Simulation summary

[PBEsol ΔSCF on r²SCAN+rVV10 geometries] clean monoclinic ZrO2(-111) surface, Br atom (in Br3Si; bonded to Si, and to Zr of the surface) of reacted SiBr4 (split into Br3Si (on O and Zr) and Br (on Zr)), at a coverage of 0.75/nm² (remark: its lab check passed, but had no case like this; other products may be lower): Br 3d5/2 core-level binding energy (CLBE, from the surface's pre-adsorption vacuum level, aligned to one measured peak) = 75.74 eV